Simulation summary

RuCo4Ni3 (Pmm2) by SevenNet-0 (machine-learned potential) -> bulk modulus 236 GPa
C₈H₈OSe₂ (P1̄), P = 0.5 GPa by DD-r2SCANH -> theoretical band gap 3.5 eV
PtSnTiS₆ (P3m1), biaxial ε_∥ = -1.6%, (0001) plane by r2SCAN+rVV10 -> energy relative to the unstrained cell 6.639 meV/atom, mean in-plane stress, positive in tension -3.194 GPa
NaCuZrO3 (Cmcm) by DFT (PBEsol) -> formation energy -2.2 eV per atom
GaCo₄Y₄ (C2/m) by DFT (PBEsol) -> volume 18 Å³ per atom
In₂NiCu₃Au₂ (Amm2) by r2SCAN meta-GGA -> density 11.87 g/cm³, mean distance to the nearest neighbour 2.663 Å, lattice constant a 4.436 Å, lattice constant b 5.594 Å, lattice constant c 9.844 Å, mean distance from the In site to its 12 nearest neighbours 2.802 Å
Sb₂InSe₄Cl (C2/m) by vdW-DF3-opt2 -> theoretical smallest direct gap 1.023 eV
C₄H₅N₃Se (P1̄), P = 4.5 GPa by PET-OMat-S+D3(BJ) (machine-learned potential) -> volume 9 Å³ per atom
Mg2Ti2Ir2InAl (P-4m2), -0.5% biaxial strain in the (001) plane by HSEsol -> onset of strong absorption (10 per μm) 1.868 eV, reflectance at 589 nm 53.44 %, refractive index at 589 nm 6.093, extinction coefficient at 589 nm 1.427, refractive index at 193 nm 1.641, extinction coefficient at 193 nm 2.749
Cu₂MgCaSb₂ (P3̄m1) by MACE-MPA-0 (machine-learned potential) -> elastic constant C44 15.83 GPa, Poisson's ratio (Hill average) 0.329, longitudinal speed of sound in a polycrystal 3.843 km/s, transverse speed of sound in a polycrystal 1.941 km/s, elastic Debye temperature 232.7 K
C14H12F12I2N2 (P-1), at 4 GPa by r2SCAN+D3(BJ) (remark: doubtful: two programs disagree under rVV10) -> mean electron effective mass 6.92 electron masses
ordered NaBr₀.₅I₀.₅ (P4/mmm) by DFT-LDA -> shear modulus (Hill average) 11.95 GPa, Young's modulus (Hill average) 30.56 GPa, elastic constant C11 38.61 GPa, elastic constant C12 20.60 GPa, elastic constant C13 9.71 GPa
beta-oxygen (O), P = 0.5 GPa by r2SCAN+D3(BJ)+SOC -> largest spin moment on one atom 0.831 μB, largest orbital moment on one atom, in size 0.000 μB
CsLiTeBr4Cl2 (C2) by HSE06 hybrid DFT -> volume 38 Å³ per atom
ordered Cs₀.₂₅Rb₀.₂₅Li₀.₅Br (Imm2), sheared by +3.6% between the [100] and [010] axes by DFT (PBEsol) (remark: doubtful) -> hole mass (harmonic mean over directions) 1.130 m_e
Ti2GeN (R-3m) by r2SCAN+SOC -> density of states within about 0.2 eV of the Fermi level 0.611 states/eV per atom, mean Fermi velocity 4.136 10⁵ m/s
Mg3HgZn2S6 (Cm) by HSE06 hybrid DFT -> theoretical band gap 2.9 eV
NiCoZr₄Ge₂Si₂ (Cm) by r2SCAN meta-GGA -> formation energy -0.9 eV per atom
C₁₈H₁₂AgS₁₂ (P1̄) by r2SCAN+D3(BJ) -> density 2.192 g/cm³, mean distance to the nearest neighbour 1.377 Å, lattice constant a 6.390 Å, lattice constant b 7.267 Å, lattice constant c 12.20 Å, mean distance from the Ag site to its 4 nearest neighbours 2.469 Å
ordered Ba₂GeN₂BrI₀.₅Cl₀.₅ (P1) by r2SCAN meta-GGA (remark: doubtful) -> hole mass (harmonic mean over directions) 2.883 m_e
Mo₃Ru (P2₁/m), P = 12 GPa by DFT (PBEsol) -> density of states within about 0.2 eV of the Fermi level 0.910 states/eV per atom
AlGa₅P₂As₄ (Pmm2) by DFT (PBEsol) -> mean electron effective mass 0.07 electron masses
Ge2H12B2N2 (P21/c), at 2 GPa by DFT-LDA -> hole mass (harmonic mean over directions) 1.360 m_e
Ni₅CoO₈ (F4̄3m) by HLE17 -> net magnetic moment 0.8 μB per atom
alamosite (PbSiO₃) by DFT (PBEsol) -> mean distance from the Pb site to its first shell of neighbours 2.380 Å
TiTe2 (P63mc) by r2SCAN+rVV10 -> lattice constant a 3.778 Å, lattice constant c 13.58 Å, density 5.996 g/cm³, mean distance to the nearest neighbour 2.769 Å [experimental value: TiTe2 (hexagonal, P-3m1): density 6.34 g/cm³]
Ag4Cl2IBr (Ama2) by DFT (PBEsol) -> mean electron effective mass 0.20 electron masses
Pt₇PdW₂Mo₂ (Pmm2), (001) in-plane biaxial strain of +1.5%, no out-of-plane cell relaxation by r2SCAN meta-GGA -> mean distance to the nearest neighbour 2.740 Å, shortest distance from Pt to its first shell of neighbours 2.710 Å, longest distance from Pt to its first shell of neighbours 2.854 Å
NiPdFeV (P2/m) by TM -> net magnetic moment 0.7 μB per atom
Y₆SiGe₅ (C2) by r2SCAN meta-GGA -> density 5.679 g/cm³, mean distance to the nearest neighbour 2.799 Å, lattice constant a 8.958 Å, lattice constant b 10.69 Å, lattice constant c 5.817 Å, β of the conventional cell 104.0 °
Ni₂PtFe₅ (I4/mmm) by PET-OMat-S (machine-learned potential) (remark: without LO-TO splitting) -> highest zone-center phonon frequency 274 cm⁻¹
CaYZn2Ga2 (P-3m1), +2% biaxial strain in the (0001) plane by HSE06 hybrid DFT -> density of states within about 0.2 eV of the Fermi level 0.323 states/eV per atom